When CsLi2AlO3 (space group Ama2) is calculated with r2SCAN meta-GGA, the density is 4.02 g/cm³, the energy above competing phases is 60 meV/atom and the cohesive energy is 4.65 eV/atom. We ran r2SCAN meta-GGA on tetragonal BaSi2S5 (space group I-42m, tetragonal) and found that its density is 2.30 g/cm³, its energy above competing phases is 81 meV/atom and its cohesive energy is 4.47 eV/atom. We ran r2SCAN meta-GGA on orthorhombic Zr3Re10N20 (space group Pnnm, orthorhombic) and found that its density is 10.55 g/cm³, its energy above competing phases is 1 meV/atom, its cohesive energy is 6.21 eV/atom and its states at Fermi level is 0.11 per eV per atom. We ran r2SCAN meta-GGA on trigonal Mg2HfGe5Se12 (space group P312, trigonal) and found that its density is 4.99 g/cm³, its energy above competing phases is 53 meV/atom and its cohesive energy is 3.65 eV/atom. When Fe8SnSe18 (space group Pnnm) is calculated with r²SCAN+rVV10, the density is 7.05 g/cm³, the energy above competing phases is 67 meV/atom and the cohesive energy is 3.67 eV/atom. We ran r2SCAN meta-GGA on trigonal V9Hg2B16 (space group P-3m1, trigonal) and found that its density is 7.08 g/cm³, its energy above competing phases is 66 meV/atom, its cohesive energy is 5.94 eV/atom and its states at Fermi level is 0.44 per eV per atom. When Ag8CdIn7Te8S7I (space group P1) is calculated with HSEsol, the density is 5.69 g/cm³ and the energy above competing phases is 55 meV/atom. When MgHg2ZnS4 (space group I-42m) is calculated with r²SCAN+rVV10, the density is 5.56 g/cm³, the energy above competing phases is 48 meV/atom and the cohesive energy is 2.90 eV/atom. We ran r2SCAN meta-GGA on Tl2Ba3O4 (space group R-3m) and found that its density is 7.26 g/cm³, its energy above competing phases is 32 meV/atom and its cohesive energy is 4.47 eV/atom. We ran r²SCAN+rVV10 on hexagonal Bi2Se3 (space group P63mc, hexagonal) and found that its density is 7.42 g/cm³, its energy above competing phases is -73 meV/atom and its cohesive energy is 3.06 eV/atom. Measurements on Bi2Se3 (R-3m) find a cohesive energy of 2.62 eV per atom (heats of formation). Measurements on Bi2Se3 (paraguanajuatite, R-3m) find a density of 7.68 g/cm³ (single crystal). When monoclinic CuScTi4O10 (space group C2/m, monoclinic) is calculated with r²SCAN+U, the density is 3.85 g/cm³. We ran r²SCAN+rVV10 on rhombohedral Sc14Sn3N13 (space group R-3m, rhombohedral) and found that its density is 4.98 g/cm³, its energy above competing phases is 21 meV/atom, its cohesive energy is 6.38 eV/atom and its states at Fermi level is 0.14 per eV per atom.